Computed values

[LDA] rhombohedral Ni2CuAl4 [R3m], neutral Cu_Ni (next to 3 Al, 3 Cu and 6 Ni), 28-site supercell, all Δμ = 0 relative to the elemental phases (remark: doubtful: it includes the strain energy of another functional's geometry): energy of formation = 0.15 eV
[HSE06] orthorhombic MgS [Pmmn], neutral S_i, sulfur-rich, 72 atoms/cell (remark: doubtful: it includes the strain energy of another functional's geometry): energy of formation = 0.63 eV
[PBEsol] orthorhombic CsVSe3 [C2221], neutral vanadium interstitial, 40-site supercell, all Δμ = 0 relative to the elemental phases (remark: doubtful): energy of formation = -0.48 eV
[r²SCAN] trigonal Hf6NS [P-31c], neutral Kr_i, 32-site supercell, all Δμ = 0 relative to the elemental phases: energy of formation = 6.56 eV
[r2SCAN+SOC] tetragonal Nb2TiMoC4 [I-4m2], neutral Nb_Ti, 32-site supercell, all Δμ = 0 relative to the elemental phases: energy of formation = 0.92 eV
[PBEsol] tetragonal Ru2CoAl3 [P4/nmm], neutral Al_Ru (site 2 of 2), 24-site supercell, all Δμ = 0 relative to the elemental phases: energy of formation = 0.27 eV
[HSE06] triclinic Tl2Se2O5 [P1], neutral V_Tl (5-fold site), 27-site supercell, all Δμ = 0 relative to the elemental phases: energy of formation = 2.57 eV
[PBEsol] rhombohedral Y2PtAl6Ge4 [R-3m], neutral Ge_Al (next to 3 Ge and 1 Pt), 52-site supercell, all Δμ = 0 relative to the elemental phases: energy of formation = 1.05 eV
[PET-MAD-S 1.6 (machine-learned potential)] Pd3Bi2S2 [I213], neutral Pd-on-Bi antisite, 28-atom cell, from the pure elements: energy of formation = 1.27 eV
[r²SCAN] tetragonal LiBrF4 [I-4], neutral Br_i, 48-site supercell, all Δμ = 0 relative to the elemental phases: energy of formation = 2.11 eV
[MS0] trigonal In4P2AsSb [P3m1], neutral V_In (next to 3 P and 1 Sb), 32-site supercell, all Δμ = 0 relative to the elemental phases (remark: doubtful: it includes the strain energy of another functional's geometry): energy of formation = 3.19 eV
[r2SCAN+D3(BJ)] tetragonal ZnGa3Al12 [P4/mmm], neutral Al_Ga (site 1 of 2), 32-site supercell, all Δμ = 0 relative to the elemental phases (remark: doubtful: it includes the strain energy of another functional's geometry): energy of formation = -0.19 eV
[PET-MAD-S 1.6 (machine-learned potential)] trigonal Sn2S3Te [P3m1], neutral V_S (site 5 of 6), 48-site supercell, all Δμ = 0 relative to the elemental phases (remark: doubtful: it includes the strain energy of another functional's geometry): energy of formation = 1.87 eV
[r²SCAN] tetragonal La2Pd3InSn4 [P-4m2], neutral V_Sn (site 3 of 3), 30-site supercell, all Δμ = 0 relative to the elemental phases: energy of formation = 1.12 eV
[PBEsol] tetragonal Ag12Zn3Ga [P4/mmm], neutral V_Ag (site 4 of 5), 32-site supercell, all Δμ = 0 relative to the elemental phases: energy of formation = 0.79 eV
[r²SCAN] orthorhombic Rb2NiAs2 [Cmcm], neutral V_Rb (16-fold site), 30-site supercell, all Δμ = 0 relative to the elemental phases: energy of formation = 1.06 eV
[LDA] tetragonal AuAg2 [I4/mmm], neutral V_Ag, gold-rich, 27 atoms/cell (remark: doubtful: it includes the strain energy of another functional's geometry): energy of formation = 1.41 eV
[optB86b-vdW] orthorhombic LaNi4Si [Cmmm], neutral V_La, 36-site supercell, all Δμ = 0 relative to the elemental phases (remark: doubtful: it includes the strain energy of another functional's geometry): energy of formation = 4.25 eV
[r²SCAN] SrPd4Ag [F-43m], neutral Ag vacancy, 24-atom cell, from the pure elements: energy of formation = 0.72 eV
[HSE06] rhombohedral Ge2HfTiO6 [R3m], neutral V_Ge (site 1 of 2), 40-site supercell, all Δμ = 0 relative to the elemental phases (remark: doubtful: it includes the strain energy of another functional's geometry): energy of formation = 3.05 eV
[r²SCAN] Cs2TeCl4I2 [I4/mmm], neutral Cl vacancy, 36-atom cell, from the pure elements: energy of formation = 1.93 eV
[optB88-vdW] orthorhombic HfIrRhNi [Pmmm], neutral Ni_Ir, 32-site supercell, all Δμ = 0 relative to the elemental phases (remark: doubtful: it includes the strain energy of another functional's geometry): energy of formation = 0.26 eV
[PBEsol] tetragonal NbMoN [P4/nmm], neutral V_Nb, 24-site supercell, all Δμ = 0 relative to the elemental phases: energy of formation = 3.51 eV
[HSE06] LaPtAs [P63/mmc], neutral Pt vacancy, 24-atom cell, from the pure elements (remark: doubtful: it includes the strain energy of another functional's geometry): energy of formation = 1.50 eV
[r²SCAN] hexagonal SrNi3Si2 [P63/mmc], neutral V_Sr, 36-site supercell, all Δμ = 0 relative to the elemental phases: energy of formation = 3.22 eV
[PBEsol] NbV2Mo [P4/mmm], neutral Mo vacancy, 32-atom cell, from the pure elements: energy of formation = 3.53 eV
[r²SCAN] rhombohedral Cd5ZnS3Se3 [R3], neutral V_Se (site 1 of 3), 24-site supercell, all Δμ = 0 relative to the elemental phases: energy of formation = 2.92 eV
[HSE06] tetragonal Y2Pd4ZnSi3 [P-4m2], neutral V_Si (5-fold site), 30-site supercell, all Δμ = 0 relative to the elemental phases (remark: doubtful: it includes the strain energy of another functional's geometry): energy of formation = 1.63 eV
[PBEsol] Mg3HgS4 [Cmmm], neutral Mg vacancy (site 2 of 2), 32-atom cell, from the pure elements: energy of formation = 4.54 eV
[N12] monoclinic LaPd6Cu6 [C2/m], neutral V_Pd (site 3 of 3), 26-site supercell, all Δμ = 0 relative to the elemental phases (remark: doubtful: it includes the strain energy of another functional's geometry): energy of formation = 1.94 eV
[vdW-DF-cx] monoclinic Ti2CrTa3C6 [C2/m], neutral V_Ta (site 1 of 2), 24-site supercell, all Δμ = 0 relative to the elemental phases (remark: doubtful: it includes the strain energy of another functional's geometry): energy of formation = 6.00 eV
[PBEsol] trigonal La2Y3LuO9 [P3m1], neutral H_i, 45-site supercell, all Δμ = 0 relative to the elemental phases: energy of formation = 2.01 eV